Formula; Space group; System; Functional; Mean atomic volume [Å3/atom]
Sn3Si5GeC3; Cm; +3% biaxial strain in the (001) plane; r2SCAN+D3(BJ)-ATM; 19.0
PdSnSe4; C2/m; -; HSE06+D3(BJ); 21.8
Au6As2O6SeS; No. 146; -; MACE-MPA-0 (machine-learned potential); 21.1
SrLi4As2; No. 166; -; LDA; 18.1
InNb4GeN2; No. 187; -; optB86b-vdW; 14.8
Zn4Pd2La3Ca; No. 5; -; HISS; 23.3
Al2CuAg; No. 160; -; optB86b-vdW; 15.1
LuBaTe2; No. 166; -; r2SCAN; 34.1
MgSn; Pm-3m; -; MACE-MPA-0 (machine-learned potential); 24.4
Mg8SeSTe6; Pm; -; HISS; 31.0
L11 AgPd; No. 166; -; BEEF-vdW; 17.0
Ag3AuTeSe; R3; +1.6% biaxial strain in the (0001) plane; PBEsol; 23.4